{"compound": "InYLa2", "space_group": "P4/mmm, tetragonal", "method": "DFT (r2SCAN)", "L*": 82, "color coordinate a*": 2, "b* coordinate in CIELAB colour space": 2, "CIELAB chroma": 3}